| Compound | Symmetry | Case | Functional | Average volume per atom [Å^3/atom] |
|---|---|---|---|---|
| SrYAl4 | F-43m | +1% biaxial strain in the (110) plane | HSE06 | 22.1 |
| MgVPd₂ | No. 123 | - | PBEsol | 14.5 |